Q: What does DFT (r2SCAN) give for LiCu24Al7 (space group Imm2)?
A: The shear modulus is 52 GPa and the Young's modulus is 140 GPa.

Q: What does DFT (r2SCAN) give for iridarsenite (IrAs2) (space group P21/c)?
A: The formation energy is -0.56 eV per atom.